First-principles data

At the DFT (r2SCAN) level, the I1 stacking fault on (0001) in BeO (P63mc) (under 2% compressive biaxial strain in the plane, repeated every 51 Å) (remark: not checked against measurements) shows a calculated band gap narrowing of 0.026 eV, a valence band edge relative to the perfect crystal's of 0.018 eV and a conduction band edge relative to the perfect crystal's of -0.008 eV.
According to HSE06 on r2SCAN geometries, the antiphase boundary with (110) as its boundary plane in CdTe (cadmium telluride) (F-43m, no. 216) (after sliding sideways from the ideal structure, under 3% compressive strain along the plane's normal, counting the work against that constant stress, repeated every 30 Å) (remark: not checked against measurements) has a calculated band gap narrowing of 0.586 eV, a valence band edge relative to the perfect crystal's of 0.464 eV, a conduction band edge relative to the perfect crystal's of -0.123 eV and a calculated band gap without the fault of 1.499 eV.
According to TASK on r2SCAN geometries, the extrinsic stacking fault on (0001) in SiC (P63mc) (repeated every 53 Å) (remark: not checked against measurements) has a calculated band gap narrowing of 0.688 eV, a valence band edge relative to the perfect crystal's of 0.088 eV and a conduction band edge relative to the perfect crystal's of -0.600 eV.
According to DFT (r2SCAN), the coherent twin boundary on (111) in InP (F-43m) (a rotation twin, under 2% compressive biaxial strain in the plane, repeated every 34 Å) (remark: not checked against measurements; a shift away from the gap comes only from the repetition) has a calculated band gap narrowing of -0.003 eV, a valence band edge relative to the perfect crystal's of 0.005 eV and a conduction band edge relative to the perfect crystal's of 0.008 eV.
According to TASK on r2SCAN geometries, the (11-20) IDB* in CdSe (cadmium selenide) (P6_3mc, no. 186) (after sliding sideways from the ideal structure, repeated every 30 Å) (remark: not checked against measurements; a shift away from the gap comes only from the repetition) has a calculated band gap narrowing of -0.017 eV, a valence band edge relative to the perfect crystal's of 0.008 eV and a conduction band edge relative to the perfect crystal's of 0.025 eV.
At the DFT (r2SCAN) level, the intrinsic stacking fault (ISF) on (111) in GaP (gallium(III) phosphide) (F-43m, no. 216) (under 2% compressive biaxial strain in the plane, repeated every 44 Å) (remark: not checked against measurements; a shift away from the gap comes only from the repetition) shows a calculated band gap narrowing of 0.006 eV, a valence band edge relative to the perfect crystal's of 0.022 eV and a conduction band edge relative to the perfect crystal's of 0.015 eV.
According to TASK on r2SCAN geometries, the intrinsic stacking fault (ISF) on (111) in AlAs (aluminum arsenide) (F-43m, no. 216) (under 3% tensile strain along the plane's normal, counting the work against that constant stress, repeated every 47 Å) (remark: not checked against measurements; a shift away from the gap comes only from the repetition) has a calculated band gap narrowing of -0.019 eV, a valence band edge relative to the perfect crystal's of 0.019 eV and a conduction band edge relative to the perfect crystal's of 0.038 eV.
At the TASK on r2SCAN geometries level, the (10-10) IDB* in CdS (cadmium sulphide) (P6_3mc, no. 186) (repeated every 29 Å) (remark: not checked against measurements; a shift away from the gap comes only from the repetition) shows a calculated band gap narrowing of -0.010 eV, a valence band edge relative to the perfect crystal's of 0.012 eV and a conduction band edge relative to the perfect crystal's of 0.022 eV.